Calculated properties

omeiite (OsAs2) (Pnnm) by HSEsol => formation energy -0.4 eV/atom
Bi2ZnB2O7 (Pba2) by MS2 => formation energy -1.8 eV/atom